DFT results

Compound  Case  Method  Remark  Result
H-covered TiN(100) at a coverage of 22.4 H atoms/nm², starting from the clean surface  reaction 1/2 H2(g) → H(surface), 0.71 nm^2 surface supercell  RPBE//r2SCAN+rVV10  not checked against measurements; a rebuilt layer, which a real surface needn't reach  average reaction energy from zero to this coverage 0.12 eV; mean ΔE_rxn from 16.8 nm⁻² up to this coverage 0.14 eV
AlN(10-10), with one NH2 on each top Al and one H on each top N, after adsorbing 2.2 HCl per nm²  reaction HCl(g) → HCl(surface, split or whole), 0.93 nm^2 surface supercell  r2SCAN+rVV10  not checked against measurements  average reaction energy from zero to this coverage -1.69 eV; mean ΔE_rxn from 1.1 nm⁻² up to this coverage -1.78 eV
initially bare Cu(100), after adsorbing 7.9 H per nm²  reaction H(g) → H(surface), 1.01 nm² cell  RPBE//r2SCAN+rVV10  r2SCAN+rVV10 missed its lab check; a rebuilt layer, which a real surface needn't reach  average reaction energy from zero to this coverage -2.33 eV
hydroxylated α-Al2O3(0001), with 15.3 bridging OH per nm², after replacing 10.2 OH per nm² by Cl  reaction OH(surface) + HCl(g) → Cl(surface) + H2O(g), 1.37 nm² cell  HSE06//r2SCAN+rVV10  not checked against measurements; a rebuilt layer, which a real surface needn't reach  average reaction energy from zero to this coverage 0.30 eV; mean ΔE_rxn from 5.1 nm⁻² up to this coverage 0.35 eV
rearranged F-bearing amorphous SiO2 surface in which 1.4 O atoms per nm² have each been replaced by 2 F  reaction O(surface) + F2(g) → 2 F(surface) + 1/2 O2(g), 1.45 nm^2 surface supercell  HSE06//r2SCAN+rVV10  not checked against measurements; one patch of a glass that a learned potential made  average reaction energy from zero to this coverage -4.33 eV
hydroxylated bixbyite In2O3(111), with 3.4 bridging OH per nm², after adsorbing 1.1 HF per nm²  reaction HF(g) → HF(surface, split or whole), 1.78 nm² cell  r2SCAN+rVV10  not checked against measurements; a rebuilt layer, which a real surface needn't reach  average reaction energy from zero to this coverage -1.63 eV; mean ΔE_rxn from 0.6 nm⁻² up to this coverage -1.64 eV
HBr/a-HfO2 (coverage 5.0 nm⁻², clean starting surface)  reaction HBr(g) → HBr(surface, split or whole), 1.20 nm^2 surface supercell  r2SCAN+rVV10  not checked against measurements; a rebuilt layer, which a real surface needn't reach; one patch of a glass that a learned potential made  average reaction energy from zero to this coverage -1.66 eV; mean ΔE_rxn from 2.5 nm⁻² up to this coverage -1.15 eV
Si(110), with one H on each top Si atom, after replacing 9.6 H per nm² by Br  reaction H(surface) + HBr(g) → Br(surface) + H2(g), 1.25 nm² cell  rev-vdW-DF2//r2SCAN+rVV10  r2SCAN+rVV10 missed its lab check on metals; a rebuilt layer, which a real surface needn't reach  average reaction energy from zero to this coverage -0.63 eV; mean ΔE_rxn from 7.2 nm⁻² up to this coverage -0.39 eV